DFT results

pyrite-type PbO$_2$, $\mathrm{Al_{Pb}}$ center, 1-in-16 replacement by DFT-PBEsol -> substitution energy -3.31 eV
Bi2Si3O9 (space group P63/m), Zn substituting for Bi, 1 in 4 by DFT (LDA) (remark: doubtful: it includes the strain energy of another functional's geometry) -> substitution energy 2.37 eV
Sn2Ge2SSe7 (space group Pm), B substituting for Ge (next to 2 S and 4 Se), 1 in 4 by SevenNet-l3i5+D3(BJ) (machine-learned potential) -> substitution energy 0.93 eV
TiNi2Te3 (space group P21/m), Hf substituting for Ti, 1 in 4 by SevenNet-l3i5 (machine-learned potential) (remark: doubtful: it includes the strain energy of another functional's geometry) -> substitution energy -0.22 eV
La$_2$YLuO$_6$ (space group P2$_1$/c, No. 14), $\mathrm{Sr_{La}}$ center, 1-in-8 replacement by DFT-PBEsol -> substitution energy 3.47 eV
CaTlI$_3$, $\mathrm{Hg_{Tl}}$ center in a sheet, 1-in-6 replacement by DFT-HSE06 -> substitution energy 1.60 eV
Pd$_3$Se$_4$ (space group R$\bar{3}$m, No. 166), $\mathrm{P_{Se}}$ center (site 1 of 2), 1-in-16 replacement by MACE-MPA-0 (machine-learned potential) (remark: doubtful: it includes the strain energy of another functional's geometry) -> substitution energy 0.48 eV
ZrTe (space group P$\bar{6}$m2, No. 187), $\mathrm{P_{Te}}$ center, 1-in-18 replacement by rMS-RPBEl (remark: doubtful: it includes the strain energy of another functional's geometry) -> substitution energy -0.40 eV